[r2SCAN+rVV10 with HSE06 band edges] Ti3AlC(100) on SrCaSi(001) (remark: this method failed a lab check: a barrier's change between two metals on one substrate): electron barrier height = 0.368 eV, hole barrier height = 0.474 eV
[r2SCAN+rVV10 with HSE06 band edges] scandium monoselenide (100) on titanium nickel tin (100) (remark: this method failed a lab check: a barrier's change between two metals on one substrate): electron barrier height = -0.0276 eV, hole barrier height = 0.623 eV